crystal & symmetry & functional & shear modulus (Hill average) [GPa] & Young's modulus (Hill average) [GPa] & elastic constant C11 [GPa] & elastic constant C12 [GPa] & elastic constant C44 [GPa] & Poisson's ratio (Hill average) \\
\hline
cubic Cu$_4$LaZn & F-43m & PET-OMat-S (machine-learned potential) & 29.29 & 79.32 & 124.5 & 73.49 & 32.14 & 0.354 \\